[DFT (r2SCAN)] Mg2Zn3Al2 [C2/m], (010) surface, 10.2 Å film: mean distance to the nearest neighbour = 2.746 Å, distance between the film's outermost nuclei = 8.652 Å, shortest distance between two atoms = 2.715 Å
[DFT (PBEsol)] BaLi2Mg2Si2(10-10) [No. 166], 3.9 Å film: mean distance to the nearest neighbour = 2.615 Å, distance between the film's outermost nuclei = 5.140 Å, shortest distance between two atoms = 2.340 Å
[DFT (PBEsol)] Ba4TeI4 [C2/m], (010) surface, 4.9 Å film: mean distance to the nearest neighbour = 3.336 Å, distance between the film's outermost nuclei = 4.094 Å, shortest distance between two atoms = 3.239 Å
[HSE06+D3] HfS2Se4Sn2 [No. 12], sheet, 1 layer: mean distance to the nearest neighbour = 2.623 Å, height between the outermost atoms = 3.193 Å, lattice constant a = 3.731 Å, lattice constant b = 19.50 Å